DFT results

interface of GaSb0.3125P0.6875 with AlP on a (110) GaAs substrate by HSE06 + spin-orbit coupling -> valence-band offset (GaSb0.3125P0.6875 minus AlP) 1.09 eV, calculated band gap of AlP 2.05 eV